Computed values

Crystal  System  Method  Remark  Result
the gas-phase reaction RhCp(CO)(N2) → RhCp(CO) + N2  -  r²SCAN-D4//PBE0-D3(BJ)  not checked against measurements; the program warned about an electronic state; a ground state's spin is unsure  bond dissociation enthalpy (BDE) at 298 K 128.1 kJ/mol
gas-phase reaction Cu(acac)(C2Me2) → Cu(acac) + butyne  C2Me2: 2-butyne, acac: acetylacetonato, butyne: 2-butyne  ωB97M-V//PBE0-D3(BJ)  this method missed its lab check  bond dissociation enthalpy (BDE) at 298 K 147.5 kJ/mol; reaction free energy at 298 K and 1 bar 99 kJ/mol; reaction free energy at 500 K and 1 bar 63 kJ/mol; reaction free energy at 700 K and 1 bar 28 kJ/mol
gas-phase reaction Ni(allyl)(hfac) → Ni(allyl) + hfac  hfac: hexafluoroacetylacetonato  CCSD(T)//PBE0-D3(BJ)  not checked against measurements; the program warned about an electronic state; a large T1 diagnostic  bond dissociation enthalpy (BDE) at 298 K 523.9 kJ/mol
the gas-phase reaction Sn(OMe)2 → Sn(OMe) + OMe  -  ωB97M(2)//PBE0-D3(BJ)  not checked against measurements  bond dissociation enthalpy (BDE) at 298 K 346.4 kJ/mol
the gas-phase reaction SnH3(vinyl) → SnH3 + vinyl  -  ωB97M-V//PBE0-D3(BJ)  not checked against measurements  bond dissociation enthalpy (BDE) at 298 K 315.1 kJ/mol; reaction free energy at 298 K and 1 bar 267 kJ/mol; reaction free energy at 500 K and 1 bar 234 kJ/mol; reaction free energy at 700 K and 1 bar 202 kJ/mol
gas-phase reaction AlMe2Cl(C2H4) → AlMe2Cl + C2H4  -  r²SCAN-D4//PBE0-D3(BJ)  this method missed its lab check; a ligand is only loosely held  bond dissociation enthalpy (BDE) at 298 K 40.2 kJ/mol
gas-phase reaction Sb(SH)3 → Sb(SH)2 + SH  -  ωB97M-V//PBE0-D3(BJ)  not checked against measurements  bond dissociation enthalpy (BDE) at 298 K 247.4 kJ/mol; reaction free energy at 298 K and 1 bar 203 kJ/mol; reaction free energy at 500 K and 1 bar 173 kJ/mol; reaction free energy at 700 K and 1 bar 143 kJ/mol
gas-phase reaction La(OtBu)3 → La(OtBu)2 + OtBu  -  PBE0-D3(BJ)  not checked against measurements  bond dissociation enthalpy (BDE) at 298 K 436.0 kJ/mol; reaction entropy at 298 K and 1 bar 185 J/(mol K)
gas-phase reaction InMe2Et → InMe2 + Et  -  ωB97M-V//PBE0-D3(BJ)  not checked against measurements  bond dissociation enthalpy (BDE) at 298 K 245.4 kJ/mol; reaction free energy at 298 K and 1 bar 196 kJ/mol; reaction free energy at 500 K and 1 bar 160 kJ/mol; reaction free energy at 700 K and 1 bar 125 kJ/mol
gas-phase reaction TiBr4 → TiBr3 + Br  -  PBE0-D3(BJ)  -  bond dissociation enthalpy (BDE) at 298 K 302.8 kJ/mol; reaction entropy at 298 K and 1 bar 150 J/(mol K)
the gas-phase reaction SiCpMe3 → SiCpMe2 + Me  -  PBE0-D3(BJ)  -  bond dissociation enthalpy (BDE) at 298 K 370.9 kJ/mol; reaction entropy at 298 K and 1 bar 169 J/(mol K)
gas-phase reaction Pb(OH)2 → Pb(OH) + OH  -  PBE0-D3(BJ)  not checked against measurements  bond dissociation enthalpy (BDE) at 298 K 319.7 kJ/mol; reaction entropy at 298 K and 1 bar 144 J/(mol K)
gas-phase reaction ZnH(SH) → ZnH + SH  -  ωB97M(2)//PBE0-D3(BJ)  not checked against measurements  bond dissociation enthalpy (BDE) at 298 K 364.3 kJ/mol
the gas-phase reaction ZrF4(C2H4) → ZrF4 + C2H4  -  ωB97M-V//PBE0-D3(BJ)  not checked against measurements  bond dissociation enthalpy (BDE) at 298 K 30.9 kJ/mol; reaction free energy at 298 K and 1 bar -4 kJ/mol; reaction free energy at 500 K and 1 bar -30 kJ/mol; reaction free energy at 700 K and 1 bar -54 kJ/mol
gas-phase reaction TiF2Cl2 → TiF2Cl + Cl  -  PBE0-D3(BJ)  -  bond dissociation enthalpy (BDE) at 298 K 380.9 kJ/mol; reaction entropy at 298 K and 1 bar 142 J/(mol K)
gas-phase reaction Ga(dmae)3 → Ga(dmae)2 + dmae  dmae: 2-dimethylaminoethoxo  ωB97M(2)//PBE0-D3(BJ)  not checked against measurements  bond dissociation enthalpy (BDE) at 298 K 410.8 kJ/mol
gas-phase reaction Cr(CO)5(PH3) → Cr(CO)5 + PH3  -  CCSD(T)//PBE0-D3(BJ)  the program warned about an electronic state  bond dissociation enthalpy (BDE) at 298 K 155.8 kJ/mol
the gas-phase reaction BaF2 → BaF + F  -  r²SCAN-D4//PBE0-D3(BJ)  not checked against measurements  bond dissociation enthalpy (BDE) at 298 K 589.9 kJ/mol
gas-phase reaction Al(OH) → Al + OH  -  PBE0-D3(BJ)  not checked against measurements  bond dissociation enthalpy (BDE) at 298 K 526.6 kJ/mol; reaction entropy at 298 K and 1 bar 113 J/(mol K)
gas-phase reaction ReCp(C2Me2)(CO)2 → ReCp(CO)2 + butyne  C2Me2: 2-butyne, butyne: 2-butyne  PBE0-D3(BJ)  not checked against measurements  bond dissociation enthalpy (BDE) at 298 K 217.0 kJ/mol; reaction entropy at 298 K and 1 bar 176 J/(mol K)
gas-phase reaction PMe2(OtBu) → PMe2 + OtBu  -  ωB97M-V//PBE0-D3(BJ)  not checked against measurements  bond dissociation enthalpy (BDE) at 298 K 360.9 kJ/mol; reaction free energy at 298 K and 1 bar 304 kJ/mol; reaction free energy at 500 K and 1 bar 265 kJ/mol; reaction free energy at 700 K and 1 bar 225 kJ/mol
gas-phase reaction GeMe(NMe2)3 → GeMe(NMe2)2 + NMe2  -  PBE0-D3(BJ)  not checked against measurements  bond dissociation enthalpy (BDE) at 298 K 291.6 kJ/mol; reaction entropy at 298 K and 1 bar 205 J/(mol K)
gas-phase reaction SnCpMe3 → SnCpMe2 + Me  -  r²SCAN-D4//PBE0-D3(BJ)  -  bond dissociation enthalpy (BDE) at 298 K 254.1 kJ/mol
gas-phase reaction Zr(NH2)(NMe2)3 → Zr(NH2)(NMe2)2 + NMe2  -  ωB97M-V//PBE0-D3(BJ)  not checked against measurements  bond dissociation enthalpy (BDE) at 298 K 363.0 kJ/mol; reaction free energy at 298 K and 1 bar 311 kJ/mol; reaction free energy at 500 K and 1 bar 274 kJ/mol; reaction free energy at 700 K and 1 bar 239 kJ/mol